First-principles data

We ran optPBE-vdW on hexagonal BiTeF [No. 186] and found that its ΔE_f is -1.2 eV atom⁻¹. We ran PBEsol on tetragonal Nb2FePtSn2 [No. 122] (-3% biaxial strain parallel to (100)) and found that its ΔE vs. the undeformed cell is 31.11 meV atom⁻¹ and its avg. in-plane stress (+ = tension) is -9.143 GPa.